Computed values

When a Cr-on-In substitution in bixbyite In2O3 (#206) (charge +2, spin 1/2, on the In site with 6 O at a mean 2.19 Å, about C2 symmetry, nucleus: In with 5 O at 2.14 to 2.17 Å, 3.47 Å from the atom with the most spin, mean of 2 alike) is calculated with r²SCAN on HSE06 geometries, the quadrupolar coupling constant CQ of ¹¹⁵In is 238 MHz and the site spin magnetisation (Voronoi-cell integration) is 0.002 electrons.